Simulation summary

## Si, N interstitial defect (N_i), charge 0, spin 1/2, about Cs symmetry, nucleus: Si with 4 Si at 2.36 to 2.45 Å, 5.66 Å from the atom with the most spin
DFT-HSE06 results
remark: the isotropic part lacks core polarization
²⁹Si isotropic hyperfine coupling constant: -90.3 MHz
anisotropic part b of the silicon-29 hyperfine interaction (where A∥ = a + 2b): -6.58 MHz